Calculated properties

DFT (r2SCAN) gives Zr6NiGa2 (P-62m) a lowest formation energy of an A_B + B_A antisite defect pair of 0.95 eV.

DFT (r2SCAN) gives MnCoNiSn (P4/nmm) (elements: metals) a lowest formation energy of an A_B + B_A antisite defect pair of 0.15 eV.

r2SCAN+rVV10 gives Sr2Sn (Pnma, No. 62) (elements: metals) (remark: another defect is cheaper) a lowest formation energy of an A_B + B_A antisite defect pair of 4.22 eV.

DFT (r2SCAN) gives LuAl3C3 (P6_3/mmc, No. 194) a lowest formation energy of an A_B + B_A antisite defect pair of 3.52 eV.

r2SCAN+rVV10 gives zinc-blende InSb (F-43m) a lowest formation energy of an A_B + B_A antisite defect pair of 1.78 eV.

DFT (r2SCAN) predicts that TaRu2 (Pnma) has a lowest formation energy of an A_B + B_A antisite defect pair of 1.51 eV.

DFT (r2SCAN) gives Bi2GeO5 (Cmc21) a lowest formation energy of an A_B + B_A antisite defect pair of 1.84 eV.

DFT (r2SCAN) gives FeZn6 (C2/m, No. 12) (elements: metals) a lowest formation energy of an A_B + B_A antisite defect pair of -0.45 eV.